Calculated properties

When one impact of a neutral 50 eV Ar atom on HfO2(-111) (monoclinic, clean surface) (tilted 55° from normal incidence, impact parameter 1.49 Å relative to O 0.6 Å under the top and 0.70 Å relative to Hf 0.9 Å under the top, 0 K) is calculated with r²SCAN molecular dynamics (remark: one trajectory, not a mean), the max. Ar depth relative to the highest host atom (positive below, negative above) is 0.16 angstrom, the smallest projectile–Hf internuclear distance during the collision is 1.56 angstrom, the smallest projectile–O internuclear distance during the collision is 1.57 angstrom, the largest recoil energy imparted to any one oxygen atom of the target is 7.78 eV and the largest recoil energy imparted to any one hafnium atom of the target is 9.54 eV.
We ran PBEsol on HSE06 geometries on Mg on Si's site next to P on C's site in 4H-SiC in P63mc (4H polytype, charge 0, spin 1/2, on the quasi-cubic site of C and the quasi-cubic site of Si, about Cs symmetry, nucleus: P with 3 Si at 2.13 to 2.15 Å and 1 Mg at 2.34 Å, part of the defect, 3.22 Å from the atom with the most spin) and found that its Voronoi spin population of the atom is 0.024 electrons.
We ran r²SCAN+rVV10 on MeOH adsorbed on bare InAs(110) (coverage 0.64 per nm², intact) and found that its length of the shortest adsorbate-to-surface O-In bond is 2.34 angstrom, its maximum change in C–O bond length upon adsorption is 0.019 angstrom, its maximum change in O–H bond length upon adsorption is 0.016 angstrom and its maximum change in C–H bond length upon adsorption is -0.005 angstrom.
When acid hydrolysis of the Ge–O bond in the GeO2 cluster model Ge(OGeH3)2(OH)-OGeH3 by aqueous H3O⁺ (3 additional explicit H₂O, etchant at 1 mol L⁻¹, associative reaction path) is calculated with ωB97M-V/C-PCM//B3LYP-D4 (remark: this method missed its lab check; the change with temperature is unreliable; probably too high, as the hydronium must stay beside the bond), the lg(k/s⁻¹) per bond from Eyring theory at 80 °C and c(etchant) = 1 mol/L is 4.0 and the lg(k/s⁻¹) per bond from Eyring theory at 160 °C and c(etchant) = 1 mol/L is 3.6.
We ran PBEsol on HSE06 geometries on a complex of a native O interstitial and Si on the Zr site in monoclinic ZrO2 in P21/c (charge -1, spin 1/2, about C1 symmetry, nucleus: O with 3 Zr at 2.09 to 2.15 Å, 2.66 Å from the atom with the most spin) (remark: this charge is never the stable one) and found that its isotropic ¹⁷O HFCC is -6.40 MHz, its ¹⁷O dipolar hyperfine coupling T (A∥ = a_iso + 2T) is -3.04 MHz, its e²qQ/h for ¹⁷O is 0.83 MHz and its Voronoi spin population of the atom is 0.019 electrons.
We ran HSE06 on a Si vacancy with added 3 H near the interface of HfO2/SiO2 on Si0.75Ge0.25(001) strained to Si (3.1 Å into the Si0.75Ge0.25 from interface 1, its upper (001) face against SiO2) (remark: one site in one model; the defect moves or rebonds away from this site; not checked against measurements) and found that its dissociation energy into 3 free H atoms, Fermi level at midgap of Si0.75Ge0.25 is 9.07 eV and its E_b relative to 3 isolated H atoms (E_b > 0 if bound), E_F at the conduction band minimum of Si0.75Ge0.25 is 8.41 eV.
When Ag on the Si site in β-Si3N4 (charge 0, spin 3/2, about Cs symmetry, nucleus: Si with 4 N at 1.72 to 1.73 Å, 1.73 Å from the atom with the most spin, the lower in axial coupling's size of 2 such) is calculated with r²SCAN on HSE06 geometries (remark: the isotropic part lacks core polarization), the isotropic HFCC of ²⁹Si is 7.53 MHz and the b(²⁹Si) (A∥ = a + 2b) is -0.35 MHz.
We ran r²SCAN+rVV10//rev-vdW-DF2 on the reaction RuCp2* → Ru(Cp)* + (Cp)* on Ru(10-15) precovered with 8.9 O per nm² (surface cell area 1.69 nm²) (remark: the same calculation in rev-vdW-DF2 missed its lab check on clean surfaces' barriers; the layer rearranges into a higher form than its reference, and a lower one may exist; an adsorbate's ring lies on the surface, and has nearly left its metal; the layer has a lower arrangement that the search missed; the search may have missed a lower arrangement of the layer) and found that its forward barrier E_a,fwd, referenced to the adsorbed reactant is 0.55 eV.
When the reaction AlH(iPr-amd)* → Al(iPr-amd)* + H* on Al/Cu-terminated θ-CuAl2(101) (iPr-amd: N,N'-diisopropylacetamidinate) is calculated with RPBE//rev-vdW-DF2 (remark: this method puts whole depositions too far uphill), the reaction energy at infinite separation of the adsorbed species is 0.01 eV.
We ran r2SCAN on an O vacancy with added H near the interface of amorphous HfO2 on amorphous Al2O3 (1.9 Å into the amorphous Al2O3 from interface 1) (remark: one site in one model; a lower structure may be missing; not checked against measurements) and found that its defect passivation energy, H2 molecule reference, mid-gap Fermi level of amorphous HfO2 (negative = energy released) is -0.39 eV.
When polar o-phase HfO2 (Pca21, No. 29) with S at an anion-site fraction of 3.12% (mechanically free, Hf32O62S2 cell, homogeneous polarization reversal along the pathway through the tetragonal polymorph) is calculated with r²SCAN+rVV10 (remark: the tetragonal structure is distorted), the anion switching displacement relative to the cations (mean) is 0.642 angstrom and the effective anion charge averaged over the switching path is -1.94 e.
We ran r²SCAN on HSE06 geometries on a complex of F on the O site and F on the O site in zircon-type ZrSiO4 (charge +1, spin 1/2, about C2 symmetry, nucleus: O with 1 Si at 1.63 Å and 2 Zr at 2.14 to 2.25 Å, 4.28 Å from the atom with the most spin, mean of 2 alike) (remark: this charge is never the stable one) and found that its e²qQ/h for ¹⁷O is -2.56 MHz and its Voronoi spin population of the atom is 0.001 electrons.
We ran LAK on r²SCAN geometries on the metal atom (of those within 4 Å) whose 1s level changes most at interstitial H (charge +1) in amorphous Ga-Zn mixed oxide with a molar Ga-to-Zn ratio of 1:2 (remark: such values missed their lab check; a learned potential made the glass; most sites include a lasting rearrangement of the glass) and found that its site-averaged magnitude of the ⁷¹Ga NMR quadrupolar coupling C_Q (10 such Ga sites) is 16.2 MHz, its min abs(C_Q) of ⁷¹Ga for 10 sites with Ga as that atom is 9.2 MHz, its maximum absolute ⁷¹Ga quadrupolar coupling constant C_Q among 10 sites where that atom is Ga is 37.0 MHz and its 1σ scatter in the magnitude of C_Q(⁷¹Ga) over 10 sites occupied by Ga is 8.4 MHz.
When a Ga atom (bonded to 4 O; 2.99 Å from the defect) at an O vacancy holding two H (charge +2; as one H on metal and a hydroxyl; the missing O was bonded to 4 In; nearest metals In at 2.1 Å, In at 2.3 Å, In at 2.5 Å, In at 2.6 Å and Ga at 3.3 Å) in amorphous In-Ga-Zn oxide (In:Ga:Zn = 4:1:1) is calculated with HSE06 on r²SCAN geometries (remark: such values missed their lab check; a learned potential made the glass), the C_Q(⁷¹Ga) is 12.2 MHz.
We ran RPBE//r²SCAN+rVV10 on AlN(10-10) whose top Al and N atoms carry one OH and one H respectively, after Br has displaced 2.2 OH per nm² (0.93 nm² surface cell) (remark: the starting surface has a lower form) and found that its shift of the vacuum level from the unmodified surface, relative to the potential deep in the slab is 0.61 eV.
When V_O near the a-HfO2/1L-MoS2 interface (1.6 Å into the amorphous HfO2 from interface 2, total charge 0, reaction: the O vacancy + H2 → 2 H on its cations) is calculated with r²SCAN+rVV10 (remark: one path at one site in one model; the reactants have a lower arrangement; a lower spin state wasn't relaxed; only H's modes are counted; not checked against measurements), the ΔE_ZPE‡ (forward, H) is -0.144 eV, the ΔZPE of the forward barrier for D is -0.102 eV, the zero-point vibrational energy correction to the reverse activation barrier, ordinary hydrogen (¹H) is -0.073 eV, the zero-point energy correction to the reverse barrier for deuterium is -0.052 eV, the ZPE correction to the reaction energy (H) is -0.071 eV and the ZPE correction to the reaction energy (D) is -0.050 eV.
We ran HSE06 on r²SCAN geometries on a Ga atom (neighbours O at 1.81, 1.86, 1.87 and 1.88 Å; nearest metal Zn at 3.00 Å; 4.55 Å from the defect) at an O vacancy (charge +1; the missing O was bonded to 2 In and 1 Zn; nearest metals In at 2.1 Å, Zn at 2.4 Å, Zn at 2.8 Å, Zn at 3.7 Å and Ga at 4.0 Å) in low-density a-InGaZnO4 model with ρ = 4.75 g·cm⁻³ (remark: a learned potential made the glass; this form is never the stable one in HSE06) and found that its l = 0 component of the spin population in the atom's PAW augmentation sphere is 0.004 electrons, its p spin population ρ_p inside the atom's PAW sphere is 0.006 electrons and its d-orbital spin population in the atom's PAW sphere is 0.002 electrons.
When the reaction GaCl3(g) → GaCl2* + Cl* (dissociative adsorption; GaCl2 goes to the Ge rest atom and Cl to the Ge adatom) at an adatom and the nearest rest atom (bare Ge and bare Ge) on clean Ge(111)-(2×2) adatom reconstruction (1.66 nm² surface cell) is calculated with rev-vdW-DF2//r²SCAN+rVV10 (remark: not checked against measurements), the adsorption energy before reaction (negative if bound) is -1.62 eV and the E(product) − E(separated reactants) is -1.27 eV.
When a surface O atom (bonded to H and Ta, and to Hf of the adsorbate; donating an H bond to O; 1.1 Å below the adsorbate-free surface's top heavy atom) beside the adsorbed product of the step O-Hf(NEtMe)3* + H2O → O-Hf(NEtMe)2(OH)* + HNEtMe (earlier: Hf(NEtMe)4 binds at O-H and loses NEtMe as HNEtMe) on a-Ta2O5 with OH coverage of 4.7 nm⁻² (adsorbate coverage of 0.79 per nm²) is calculated with r²SCAN ΔSCF on r²SCAN+rVV10 geometries (remark: its lab check passed, but had no case like this; one small patch, and a learned potential made the glass; the surface is metastable, as it has a lower form; the product may have lower forms), the BE(O 1s) relative to E_vac of the surface prior to adsorption (single-line experimental calibration) is 536.36 eV, the O 1s chemical shift referenced to the substrate's own O 1s line is 1.13 eV, the O 1s core-level shift excluding final-state screening, relative to the same line of the substrate is 0.18 eV and the O 1s core-level shift from the substrate line (final-state part only) is 0.95 eV.
We ran optB86b-vdW on a bilayer of H-WSTe (Te-W-S from the bottom) on H-WSTe (S-W-Te from the bottom) in AbA CbC stacking (sites lettered from the bottom, anions in capitals) (remark: not checked against measurements) and found that its rigid-layer shear mode frequency is 4.8 cm^-1 and its layer-breathing phonon frequency with the layers treated as rigid is 22.4 cm^-1.
When the reaction Cu(hfac)(cod)(g) + 4 O2(g) + 5/3 NH3(g) → Cu(s) + cod(g) + 5 CO2(g) + 5/6 N2(g) + 6 HF(g) (cod: 1,5-cyclooctadiene, hfac: hexafluoroacetylacetonate) is calculated with ωB97M-V with measured sublimation enthalpies (remark: this method missed its lab check), the enthalpy of reaction at 298 K is -18.91 eV.
We ran rev-vdW-DF2 on atomic hydrogen adsorbed on the Rh(211) surface with 1.7 preadsorbed acetylacetonate ligands per nm² (1.78 nm² cell, acac: acetylacetonate) (remark: this method missed its lab check on clean surfaces; the clean surface's cell may differ in width) and found that its change in adsorbate binding energy from the clean surface (positive = weakened, negative = strengthened) is -0.01 eV.
When CH3C(C)CH2(a) → CH3C(C)CH(a) + H(a) on RuAl(110)-Al/Ru is calculated with harmonic transition-state theory on optB88-vdW//rev-vdW-DF2 (remark: the same calculation in rev-vdW-DF2 missed its lab check on barriers), the log10 of the forward rate constant in s⁻¹ at 200 °C is 6.9, the log10 of the forward rate constant in s⁻¹ at 300 °C is 7.9, the log10 of the forward rate constant in s⁻¹ at 400 °C is 8.6 and the log10 of the site-normalized backward rate constant in s⁻¹ at unit coverages, 300 °C is 7.4.
We ran HSE06 on r²SCAN geometries on a Zn atom (bonded to 4 O; 3.11 Å from the defect) at interstitial H (charge -1; as H on metal; nearest metals Zn at 1.6 Å, In at 2.2 Å, Zn at 2.4 Å, In at 3.1 Å and Zn at 3.1 Å) in amorphous In-Zn mixed oxide with a molar In-to-Zn ratio of 1:2 (remark: such values missed their lab check; a learned potential made the glass; usually not the lowest form at this charge) and found that its electric quadrupole interaction constant C_Q(⁶⁷Zn) is 25.7 MHz.
When Ga adatom on a free-standing h-BN monolayer with a 21.8° 5-7 grain boundary with N-N bonds (adsorbed from above) is calculated with r²SCAN+rVV10 (remark: this method missed its lab check), the height relative to the layer mid-plane (negative below) is 1.84 angstrom.
We ran LAK on r²SCAN geometries on an In atom (bonded to 4 O; to 5 O without the defect; 2.46 Å from the defect) at an O vacancy (charge +2; the missing O was bonded to 4 In; nearest metals In at 2.3 Å, In at 2.5 Å, In at 2.6 Å, In at 2.9 Å and In at 3.2 Å) in a-In–Ga–Zn–O with cation ratio In:Ga:Zn = 3:2:1 (remark: such values missed their lab check, which had only other elements; a learned potential made the glass) and found that its ¹¹⁵In quadrupolar coupling constant C_Q is -268 MHz.
We ran binary-encounter-Bethe (BEB) theory on Hartree-Fock orbitals with an ωB97M-V threshold on gaseous WO2(OtBu)2 (name: bis(tert-butoxo)dioxotungsten) (remark: not checked against measurements) and found that its total EI cross section (12 eV) is 0.138 Å², its total EI cross section (15 eV) is 1.35 Å², its total EI cross section (20 eV) is 6.88 Å², its total EI cross section (30 eV) is 16.3 Å², its total EI cross section (50 eV) is 25.2 Å² and its total EI cross section (70 eV) is 27.9 Å².
When the product complex of the gas-phase reaction Ru(cyclo[CHCHCHCHN])(EtCp) + Si(CH3)(OSiH3)3 → Ru(cyclo[CHCHCHCHN])(CH3) + Si(OSiH3)3(cyclo[C(CH2CH3)CHCHCHCH]) (singlet; second reactant: a molecular model of a methyl; surface modeled: a low-k organosilicate) is calculated with ωB97X-D3(BJ), the Si–C distance (bond formed in the reaction) is 1.87 angstrom and the MBO(Si–C) for the bond formed during the reaction is 0.94.
We ran r2SCAN on Si diffusion along the coincidence-site-lattice interface between Rh(111) and Ta-terminated WC-structured TaN(0001) (16:13 coincidence cell, rotation angle 13.9°, TaN strained by 1.5% and 1.5%) (remark: this method missed its lab check; an idealized interface; may depend on the cell's width; metastable, as the host can rebuild around the defect) and found that its relative energy of the substitutional Si–vacancy pair on Rh sites, referenced to the most stable Si state there is 1.09 eV.
We ran PW6B95-D3(BJ)//ωB97X-D3(BJ) on the product complex of the gas-phase ligand exchange Zr(N(CH3)2)4 + AlCl3 → Zr(N(CH3)2)3Cl + Al(N(CH3)2)Cl2 (spin-zero state) (remark: not checked against measurements) and found that its enthalpy at 298 K with respect to the infinitely separated reactants is -278.9 kJ/mol.
When a complex of Si on the La site and N on the O site in A-La2O3 (charge +3, spin 1/2, on the O site with 4 La at a mean 2.39 Å, about C1 symmetry, nucleus: O with 1 N at 1.36 Å and 4 La at 2.71 to 3.03 Å, 1.36 Å from the atom with the most spin) is calculated with DD-PBE0 on HSE06 geometries, the isotropic ¹⁷O HFCC is -26.8 MHz, the ¹⁷O dipolar hyperfine coupling T (A∥ = a_iso + 2T) is -49.0 MHz, the e²qQ/h for ¹⁷O is -11.4 MHz and the Voronoi spin population of the atom is 0.280 electrons.
We ran RPBE on rescaled r²SCAN geometries on an O interstitial defect in Ti2CN in I41/amd (O kicks out one N and occupies its site, H2O and H2 partial pressures of 1 bar each, neglecting compound formation) (remark: not checked against measurements; the lowest interstitial has a host atom off its site, which may take a high barrier to reach; in the undisturbed crystal it would dissolve less, bind to vacancies much more strongly and perhaps move faster) and found that its base-10 logarithm of the solid solubility of oxygen at 100 °C in atoms per matrix atom is -42.9, its base-10 logarithm of the solid solubility of oxygen at 400 °C in atoms per matrix atom is -24.5 and its base-10 logarithm of the solid solubility of oxygen at 800 °C in atoms per matrix atom is -15.9.